Simulation summary

Q: What does PET-OMAD-S+D3(BJ) (machine-learned potential) give for SnCdCu2Se3Te (Cm, monoclinic) (-1.5% biaxial strain parallel to (010)) (remark: without LO-TO splitting)?
A: The maximum zone-center phonon frequency (no LO-TO splitting) is 234 1/cm.

Q: What does LDA give for Rh3Si (P4/mmm, tetragonal)?
A: The net spin moment is 0.0 Bohr magnetons per atom.

Task: estimate the MACE-MPA-0 (machine-learned potential) result for Ga2Ti6O (Fm-3m, cubic).
Answer: formation energy per atom -0.9 eV atom⁻¹

Q: What does revPBE0 give for BAl6P6As (R3m, rhombohedral)?
A: The ΘD (elastic) is 545.9 K.